DFT results

| Crystal | Case | Functional | Remark | Ionic polarization calculated from formal charges [μC cm⁻²] |
|---|---|---|---|---|
| perovskite modification of KTaO$_{3}$ | (001) film, biaxial ε$_{∥}$ = +3%, SG Amm2, pc axes a ≤ b | r²SCAN+rVV10 | not checked against measurements; the soft mode is very sensitive to the pseudopotentials | 25.8 |
| (110)-oriented SrTiO$_{3}$/BaTiO$_{3}$ perovskite superlattice | 2 and 2 cation planes in turn, stress-free, space group Pc, pseudocubic axes a ≤ b | DFT (LDA) | not checked against measurements; the cell is polar, so this may be a frozen ferroelectric's response; omits the quantum motion that keeps real SrTiO3 non-polar | 13.2 |
| rutile TiO2 | (110) film strained 25% of the way to the lattice of RhO2, space group Cmmm, the ideal rutile cell's axes a ≤ b | DFT (LDA) | not checked against measurements; undoped rutile TiO2 comes out much too soft | 0.0 |
| (001)-oriented SrTiO$_{3}$/BaZrO$_{3}$ perovskite superlattice | 2 and 2 cation planes in turn, stress-free, space group Pc, pseudocubic axes a ≤ b | DFT (LDA) | not checked against measurements; the cell is polar, so this may be a frozen ferroelectric's response; omits the quantum motion that keeps real SrTiO3 non-polar | 18.2 |
| perovskite SrTiO$_{3}$ with 4 Sr replaced by Ca in a supercell of 8 formula units | one special quasirandom structure, (111) film biaxially strained by 0%, space group P1, pseudocubic a ≤ b ≤ c | DFT (LDA) | not checked against measurements; the perovskite cell's tilts and polarity may come from its cation order; the cell is polar, so this may be a frozen ferroelectric's response; omits the quantum motion that keeps real SrTiO3 non-polar; includes local shifts around the defects | 25.0 |
| (001)-oriented SrTiO$_{3}$/SrZrO$_{3}$ perovskite superlattice | 1 and 1 cation planes in turn, stress-free, space group Pc, pseudocubic axes a ≤ b | r²SCAN+rVV10 | not checked against measurements; the cell is polar, so this may be a frozen ferroelectric's response; omits the quantum motion that keeps real SrTiO3 non-polar | 14.4 |
| perovskite CaTiO3 | (001) film at -2% biaxial strain, space group Pm, pseudocubic axes a ≤ b | DFT-PBEsol | not checked against measurements; the cell is polar, so this may be a frozen ferroelectric's response | 15.6 |
| perovskite SrTiO$_{3}$ with 1 Ti replaced by Hf in a supercell of 4 formula units | (001)-oriented film under 0% biaxial strain, space group P1, pseudocubic setting with a ≤ b | DFT (LDA) | not checked against measurements; for one orientation of the dopants; the cell is polar, so this may be a frozen ferroelectric's response; its symmetry isn't settled; omits the quantum motion that keeps real SrTiO3 non-polar; includes local shifts around the defects | 11.1 |
| perovskite BaTiO3 with 1 Si for Ti in 8 formula units | stress-free, space group R3m, pseudocubic axes a ≤ b ≤ c | DFT (LDA) | not checked against measurements; functionals give different space groups; the cell is polar, so this may be a frozen ferroelectric's response; includes local shifts around the defects | 14.6 |
| RP Ca$_{3}$Ti$_{2}$O$_{7}$ | fully relaxed, space group Cmc2_1, axes of the ideal Ruddlesden-Popper cell with a ≤ b | DFT-PBEsol | not checked against measurements; the cell is polar, so this may be a frozen ferroelectric's response | 14.5 |
| (Mg, Ta) co-doped rutile TiO$_{2}$ with 1 Mg and 2 Ta on Ti sites in 16 formula units | lowest-energy arrangement identified, zero stress, space group Cm (No. 8), axes of the ideal rutile cell with a ≤ b | DFT (LDA) | not checked against measurements; the rutile cell can't hold a distortion that may lower it; functionals disagree on how polar it is; the cell is polar, so this may be a frozen ferroelectric's response; undoped rutile TiO2 comes out much too soft; includes local shifts around the defects | 1.5 |
| TiO$_{2}$ in the rutile structure with Bi on 1 of the Ti sites and H on 1 of the interstitial sites in 8 formula units | most stable configuration found, cell and ions fully relaxed, P1 symmetry, ideal rutile axes (a ≤ b) | r²SCAN+rVV10 | not checked against measurements; the cell is polar, so this may be a frozen ferroelectric's response; undoped rutile TiO2 comes out much too soft; includes local shifts around the defects | 17.9 |